Calculated properties

Calculations on thermal ALD of molybdenum films on Mo(321) from Mo(CO)6, with N2H4 as the second reactant (doses: 10 Pa for 2 s then 100 Pa for 10 s, with 5 s purges) with a mean-field microkinetic model on optB88-vdW//rev-vdW-DF2 (worse than guessing on published processes) (remark: this model missed its lab check; every site acts as a step edge in the model; the model has no sink for the precursor's carbon, so any that stays limits growth; saturation is unsure, as dense layers rebuild the surface; unlimited, CVD-like growth from an endless supply of gas, with solid C favoured; the precursor alone deposits more if its residues can form a compound) yield a net growth per cycle (GPC) of Mo at 300 °C of 300 atoms/nm².

With rev-vdW-DF2, we obtain for the reaction Ru(Me-amd)* + H* → Ru* + HMe-amd* on Ru(10-11) (HMe-amd: N,N'-dimethylacetamidine, Me-amd: N,N'-dimethylacetamidinate) (remark: this method missed its lab check; the saddle is only one stage's, and another may be higher; DFT didn't follow the whole path) an E_TS − E_IS, with the reactants adsorbed separately as the initial state of 1.63 eV.